B3LYP-D4/C-PCM run on intermediate in the aqueous cleavage of the Ge-O bond of GeH2(GeH3)-OH (a cluster model of germanium) by HF2⁻, 3 further explicit waters, etchant at 1 mol/L, associative path; at this point: adduct finished: Ge-O distance (bond to the leaving group) = 2.399 Å, Ge-F distance (new bond) = 1.885 Å, angle between the new bond and the bond to the leaving group = 175 degrees
transition-state theory on r²SCAN+rVV10 run on TiN(100) (clean surface), reaction Hf(NMe2)4 → C8H23HfN4* + H* (by C-H scission, on the surface's metal atoms; Hf(NMe2)4 = tetrakis(dimethylamido)hafnium) at a full inhibitor layer of bis(dimethylamino)dimethylsilane (bound by SiMe2(NMe2)2 → SiC4H12N* + C2H6N*; 1.1 per nm²), less one molecule per cell,, 1.78 nm² periodic slab, gas held at 10 Pa (remark: not checked against measurements; no path to this product was searched; with estimated vibrations) finished: log10 of the reverse rate constant in s⁻¹ (250 °C) = -3.8
HSE06 run on beta-silicon nitride, substitutional P impurity at the N site, N site with Si coordination number 3 and average bond distance 1.74 Å, supercell moment 0 μB for charge 0, 1 μB for charge -1 (remark: one charge is never the lowest (negative U); from an extrapolated curve; such barriers missed their lab check, and real ones can be far lower) finished: classical capture barrier from the configuration-coordinate curves (electron capture at charge 0) = 0.21 eV, Marcus capture barrier (electron capture at charge 0) = 0.23 eV, classical capture barrier from the configuration-coordinate curves (hole capture at charge -1) = 2.50 eV, Marcus capture barrier (hole capture at charge -1) = 1.89 eV
r2SCAN run on a-InGaZnO (In:Ga:Zn = 1:3:6), O atom (neighbours Zn at 1.82 Å (which has 4 O), Ga at 1.82 Å (4 O), Zn at 1.94 Å (4 O); 3.88 Å from the defect) at an O vacancy holding one H (charge -1; as H on metal; the missing O was bonded to 1 In, 2 Ga and 1 Zn; nearest metals Ga at 1.7 Å, Ga at 1.7 Å, Zn at 1.9 Å, In at 2.6 Å and Ga at 3.2 Å) (remark: not checked against measurements; a learned potential made the glass; metals trap two of the electrons, and in HSE06 such forms are almost never as stable as charge +1; without the cell's charged background, about 0.2 eV higher per unit of positive charge; with the core hole its sign may differ) finished: initial-state O 1s binding-energy shift (relative to its element's mean in the defect-free film) = -0.56 eV, initial-state O 1s binding-energy shift (relative to the same atom without the defect) = -0.45 eV
harmonic transition-state theory on r²SCAN+rVV10//rev-vdW-DF2 run on N(CH3)2* ⟶ CH3NCH2* + H* at the Si-terminated (011) facet of IrSi (lattice constants b < a < c) (remark: the same calculation in rev-vdW-DF2 missed its lab check on barriers) finished: log10 of the forward rate constant in s⁻¹ (200 °C) = 6.4, log10 of the forward rate constant in s⁻¹ (300 °C) = 7.4, log10 of the forward rate constant in s⁻¹ (400 °C) = 8.1, log10 of the backward rate constant in s⁻¹ (300 °C, per site at unit coverages) = 8.4
r²SCAN on r²SCAN+rVV10 geometries run on clean Ru(0001), Cl atom (in Cl4W; bonded to W, and to Ru of the surface; one of 3 alike) of the adsorbed product of the step WCl5 → WCl4* + Cl*, surface coverage 0.99 nm⁻² (remark: the product may have lower forms) finished: Bader charge of Cl (ground state) = -0.51 e, Bader charge of Cl (with the core hole, counting its charge) = -0.02 e, adsorbate's gain of Bader electrons with the core hole (which overstates the charge transfer) = 0.75, range of the initial-state Cl 2p3/2 shifts over the like atoms (highest less lowest) = 0.36 eV
r²SCAN+rVV10 run on Nb(OEt)5 adsorbed on α-cristobalite SiO2(101) with 4.9 single silanols per nm², coverage 0.61 per nm², intact (remark: this method missed its lab check; counts from the monomer, though the vapour can be largely dimers) finished: adsorption energy (negative if bound) = -1.53 eV
rev-vdW-DF2 run on C2H5 adsorbed on Mo(321) finished: shortest bond from adsorbate C to surface Mo = 2.25 Å, shortest bond from adsorbate H to surface Mo = 2.02 Å, longest C-H bond length within the adsorbate = 1.17 Å, C-C bond length within the adsorbate = 1.52 Å